We ran DFT (r2SCAN) on lanthanum terbium nickel antimonide (LaTbNi4Sb4) in P4mm, no. 99 and found that its formation enthalpy is -0.67 eV/atom. We ran DFT (r2SCAN) on LiTlMgTe2 in I-4m2 and found that its formation enthalpy is -0.86 eV/atom. When zirconium titanium beryllium telluride (Zr5Ti4Be12Te3) in P-62m, no. 189 is calculated with DFT (r2SCAN), the formation enthalpy is -0.38 eV/atom. We ran DFT (PBE) on lithium palladium gallium fluoride (LiPdGaF6) in P-31c, no. 163 and found that its formation enthalpy is -2.18 eV/atom. When Be11 C1 P6 in P1, no. 1 is calculated with r2SCAN+rVV10, the formation enthalpy is -0.26 eV/atom. When chalcopyrite copper aluminum diselenide is calculated with r2SCANh, the formation enthalpy is -0.82 eV/atom. We ran DFT (r2SCAN) on FeCrO4 (iron(II) chromate) in I-4, no. 82 and found that its formation enthalpy is -1.71 eV/atom. When GaBO3 (gallium borate) in C2/c, no. 15 is calculated with DFT (PBE), the formation enthalpy is -2.02 eV/atom. When manganese rhodium iridium antimonide (Mn3Rh3IrSb) in R3m, no. 160 is calculated with r2SCAN+rVV10, the formation enthalpy is -0.50 eV/atom. We ran DFT (PBE) on O6 Rb1 Sc1 Se2 in P63mc, no. 186 and found that its formation enthalpy is -1.75 eV/atom. We ran DFT (PBE) on orthorhombic gallium(III) selenide and found that its formation enthalpy is -0.58 eV/atom. In experiments on Ga2Se3 (phase not stated), the formation enthalpy is -405.85 kJ/mol (298 K). When Li2ZnO2 in P21/c is calculated with DFT (r2SCAN), the formation enthalpy is -1.82 eV/atom. We ran DFT (PBE) on gadolinium chromium sulfide (GdCrS3) in Cmcm, no. 63 and found that its formation enthalpy is -1.39 eV/atom. When InPO4·H2O in P-1 is calculated with r2SCAN+rVV10, the formation enthalpy is -1.91 eV/atom. We ran r2SCANh on K2MgH4 in I4/mmm and found that its formation enthalpy is -0.36 eV/atom. We ran DFT (PBEsol) on scandium rhenium osmium silicide (ScRe3OsSi2) in Amm2, no. 38 and found that its formation enthalpy is -0.47 eV/atom.